formula; space group; system; theory; mean atomic volume [Å^3/atom]
cubic Ca1 Cr4 Mn1 Se8; F-43m; +1% strain applied along the [111] axis; DFT-PBEsol; 22.1